First-principles data

At the BEEF-vdW level, dicalcium cuprate (No. 71) (remark: in its own antiferromagnetic order) shows a total magnetic moment per atom of 0.00 μB/atom.

According to DFT (r2SCAN), Heusler Ru2HfSn has a cohesive energy per atom of 6.24 eV/atom.